First-principles data

| Crystal | Symmetry | Case | Functional | Remark | Result | experiment |
|---|---|---|---|---|---|---|
| Cu3Pd | P63/mmc, #194 | - | r²SCAN | - | shear modulus of elasticity 46 GPa; Young's modulus of elasticity 125 GPa | - |
| Mg4Co7Ge | Amm2 | - | r²SCAN | - | total magnetic moment per atom 0.92 μB/atom | - |
| WV13S26 | P-3, #147 | - | r²SCAN | - | atomic volume 18.1 A^3/atom | - |
| Ca2TeO5 | Pnma, #62 | - | HSE | - | computed lowest direct bandgap 3.85 eV; computed band gap including spin-orbit coupling 3.85 eV | - |
| Mg4ZnS5 | I4/m | - | HSE | - | computed lowest direct bandgap 3.25 eV | - |
| Lu3AsS3 | Pm-3m, #221 | - | HSE | - | computed lowest direct bandgap 0.89 eV; computed band gap including spin-orbit coupling 0.78 eV | - |
| Hf5Nb4C6 | C2/m | - | r²SCAN | - | shear modulus of elasticity 127 GPa; Young's modulus of elasticity 318 GPa | - |
| Rh5Ag18GdF36 | P-1, #2 | - | r²SCAN | - | incompressibility 53 GPa | - |
| WCo6Ga | Fm-3m | - | r²SCAN | - | total magnetic moment per atom 0.00 μB/atom | - |
| ZrBa4S6 | R-3c, #167 | - | HSE | - | computed lowest direct bandgap 2.88 eV | - |
| ZrIn7Lu27N35 | R3, #146 | - | r²SCAN | - | density 11.03 g/cc; ΔE vs. competing phases 51 meV per atom; E_coh 6.01 eV per atom; DOS at EF 0.07 per eV per atom | - |
| AlZn3AsSe3 | C2221, #20 | - | G0W0 from r2SCAN (with r2SCAN's spin-orbit coupling added) | - | computed lowest direct G₀W₀ quasiparticle gap including SOC 2.62 eV; computed direct QP gap minus fundamental QP gap (G_0W_0, SOC included) 0.00 eV | - |
| Ti5CN4 | R-3m, #166 | (10-110)-oriented surface | r²SCAN | on (1 0 −1 10), N next to Ti, H to N | NH3 dissociated-state energy with the fragments next to each other (r2SCAN meta-GGA) 0.16 eV | - |
| Al2LiO2N | Pmc21, #26 | - | r2SCAN+rVV10 | - | incompressibility 132 GPa | - |
| layered perovskite Ta2SrK2O7 | - | - | r²SCAN | - | incompressibility 111 GPa | - |
| InMn7Ag7EuF48 | P1, #1 | - | r2SCAN+U | - | formation energy from the elements -2.23 eV per atom | - |
| Mo8InMg22CuN32 | Cm, #8 | - | r2SCANh | - | formation energy from the elements -0.91 eV per atom | - |
| SnBaS3 | Pnma, #62 | - | r2SCAN+rVV10 | - | density 4.78 g/cc; ΔE vs. competing phases -18 meV per atom; E_coh 4.33 eV per atom | SnBaS3 (monoclinic): density 4.14 g/cm³ (experimental) |
| VMg2S3 | P-3m1, #164 | - | r2SCAN+rVV10 | - | density 3.19 g/cc; ΔE vs. competing phases 48 meV per atom; E_coh 4.50 eV per atom | - |
| MoSnGdI7O24 | P1, #1 | - | r2SCAN+rVV10 | - | density 5.20 g/cc; ΔE vs. competing phases 57 meV per atom; E_coh 3.62 eV per atom | - |
| BeSr2O3 | Cmce, #64 | - | r2SCAN+rVV10 | - | shear modulus of elasticity 56 GPa; Young's modulus of elasticity 145 GPa | - |
| Sc4Zr3O12 | P-1 | (112) surface | r²SCAN | - | surface energy per unit area 0.99 J m-2 | - |
| SnNi2Nb2 | P4/mbm, #127 | - | a learned potential, on a structure that the potential relaxed and DFT didn't | - | MLIP-relaxed volume (no DFT relaxation) 15.33 A^3/atom; MLIP formation energy (MLIP-relaxed structure, no DFT relaxation) -0.213 eV per atom; energy relative to competing phases from a machine-learning potential, on a geometry optimized with the potential but not with DFT 76 meV per atom | - |
| Al2ZnRu3Ti6 | I4/mmm, #139 | (114)-oriented surface | r²SCAN | - | surface energy per unit area 1.99 J m-2 | - |